DFT results

Compound & Symmetry & Case & Theory & Remark & Result \\
\hline
Al$_4$Co$_8$NbTi$_3$ & Pm$\bar{3}$m & - & PBEsol & - & mean atomic volume 12.2 A^3/atom \\
MgLaPd2Ga & I-4m2 & neutral Ga-on-La antisite, 25-atom cell, from the pure elements & r2SCAN+SOC & - & energy of formation 2.13 eV \\
ZnLaSi & P6$_3$/mmc & - & MN15-L & - & DOS near E$_F$ (about ±0.4 eV) 0.595 states/eV per atom \\
Ru$_2$MnTa$_3$ & - & film, in (110) orientation,, ≈9 Å thick, Mn → V substitution at the outermost Mn sites & PBEsol & - & DOS near E$_F$ (about ±0.2 eV) 1.060 states/eV per atom; near-E$_F$ spin polarization -6.38 %; largest local magnetic moment (spin contribution) 0.378 μ_B \\
orthorhombic lanthanum scandium oxide & Pnma & - & r²SCAN & doubtful: it includes the strain energy of another functional's geometry & ΔE$_f$ -3.88 eV per atom \\
Al$_4$Ru$_5$Ta & P4/mmm & - & r2SCAN+rVV10 & - & DOS near E$_F$ (about ±0.4 eV) 0.505 states/eV per atom \\
GeSi$_7$ & C2/m & Sb replacing Ge (Sb$_{Ge}$), 1 of 6 replaced & r2SCAN+rVV10+SOC & doubtful: it includes the strain energy of another functional's geometry & substitution energy E$_{sub}$ 1.14 eV \\
In$_3$Pd$_2$Sr$_2$ & C2/m & (001) slab, thickness t = 7.0 Å & r2SCAN+D3(BJ)-ATM & - & surface energy per unit area 1.06 J/m² \\
AuAgRb$_2$H$_6$ & I4/mmm & - & LDA & - & calculated largest E$_g$ near the Fermi energy 1.871 eV; calculated highest occupied to lowest unoccupied eigenvalue gap 1.871 eV \\
NiNb$_5$ & - & film, in (010) orientation,, roughly 13 Å in thickness, corresponding to a {110} face of the cubic parent & MGGAC & - & workfunction 4.73 eV \\
CuSbF6 & Fm-3m & neutral Cu interstitial, 32-atom cell, from the pure elements & PBEsol & - & energy of formation 2.10 eV \\
TaVSi2As2 & P4mm & neutral Ta-on-As antisite (next to 4 As, 4 Ta and 1 V), 24-atom cell & LAK & - & DOS near E$_F$ (about ±0.4 eV) 0.271 states/eV per atom \\